compound  space group  system  functional  remark  result
Al3BC(10-10)  P63/mmc  -  r2SCAN meta-GGA  -  ionization potential (IP) 3.88 eV
SnCuNd2O6  P21/m  -  r2SCAN meta-GGA  4f moments left out  magnetic moment per atom 0.00 Bohr magnetons per atom
YAu2  I4/mmm  (112) surface  r2SCAN meta-GGA  -  WF 3.26 eV
Mo4Hf12C15F  R3m  spin-paired calculation  r2SCAN meta-GGA  -  calculated density 11.76 g/cc; cohesive energy 7.58 eV per atom; DOS at the Fermi level 0.214 per eV per atom